Crystal, Symmetry, System, Functional, Remark, Surface energy γ [J/m²]
MgGa4Se7, Imm2, (172) surface, r²SCAN, -, 0.46
(131) Li2VO3 surface, C2/m, -, r²SCAN, -, 0.74
(010) Cs4MgBi2 surface, Pbca, -, r²SCAN, -, 0.19
(40-1) Mg3HgCd2Sb12 surface, C2, -, r2SCAN+rVV10, may be polar, 0.61
(100) ZnBeTe2 surface, Pna2_1, -, r2SCAN+rVV10, -, 0.46
(110) chalcopyrite AgAlSe2 surface, -, -, r²SCAN, -, 0.42
(102) famatinite-type In0.25Ga0.75N surface, -, -, r²SCAN, -, 1.82
Re2PS4I2, P-1, (012) surface, r2SCAN+rVV10, -, 0.36